Task: estimate the r2SCAN+rVV10 result for the reaction OctSH → C8H17S* + H* (by C-H scission; OctSH = 1-octanethiol) on clean ruthenium (0001) surface (1.57 nm² surface unit cell) (remark: this method missed its lab check on barriers).
Answer: transition-state energy relative to the separated reactants -1.96 eV

Q: What does HSE06-D3(BJ)//r2SCAN+rVV10 give for the reaction O-H* + HfCl4 → O-HfCl3* + HCl at a full inhibitor layer of butylamine (bound by BuNH2 + OH* → C4H10N* + H2O; 4.2 per nm²) on non-crystalline HfO2 with 6.7 surface OH groups per square nanometer (1.19 nm² surface unit cell) (remark: not checked against measurements; from a constrained structure, not a true saddle; one patch of a glass that a learned potential made; the top may be a constrained point on the way into the layer)?
A: The transition-state energy relative to the separated reactants is -0.51 eV and the ΔE_TS, inhibited minus uninhibited surface, each at its best site is 1.26 eV.

Q: What does r2SCAN+rVV10 give for the reaction O-[C8H11O2Si]* + HfCp(NMe2)3 → O-Hf(C5H5)(NMe2)2* + [C8H11O2Si]NMe2 (HfCp(NMe2)3 = (cyclopentadienyl)tris(dimethylamido)hafnium) at a full inhibitor layer of trimethoxy(phenyl)silane (bound by SiPh(OMe)3 + H* → SiC8H11O2* + CH4O; 2.1 per nm²), less one molecule per cell, on non-crystalline SiO2 with 4.1 surface OH groups per square nanometer (1.45 nm² surface unit cell) (remark: not checked against measurements; an unconfirmed saddle; one patch of a glass that a learned potential made; the reference layer relaxed to a lower form; the slab has a lower form)?
A: The transition-state energy relative to the separated reactants is 0.69 eV and the activation barrier relative to the adsorbed state is 1.78 eV.

Q: What does rev-vdW-DF2//r2SCAN+rVV10 give for the reaction Hf(NEtMe)4 → C12H31HfN4* + H* (by C-H scission; Hf(NEtMe)4 = tetrakis(ethylmethylamido)hafnium) at a full inhibitor layer of acetic acid (bound by AcOH → C2H3O2* + ½ H2; 7.4 per nm²), less one molecule per cell, on clean tungsten (110) surface (1.48 nm² surface unit cell) (remark: not checked against measurements; an unconfirmed saddle)?
A: The transition-state energy relative to the separated reactants is 1.60 eV, the activation barrier relative to the adsorbed state is 2.08 eV and the ΔE_TS, inhibited minus uninhibited surface, each at its best site is 4.42 eV.